First-principles data

* orthorhombic HfO2 [Pca21, orthorhombic], nitrogen-scandium pair (NO–ScHf), charge +1, spin 1/2, on the O site with 3 Hf at a mean 2.10 Å, about C1 symmetry, nucleus: Hf with 6 O at 2.04 to 2.21 Å and 1 N at 2.19 Å, 2.19 Å from the atom with the most spin: r2SCAN on HSE06 geometries (remark: the electron may be partly the host's own; the isotropic part lacks core polarization) Hf-177 isotropic HFCC -18.5 MHz, ¹⁷⁷Hf anisotropic hyperfine parameter b (A∥ = a + 2b) -0.42 MHz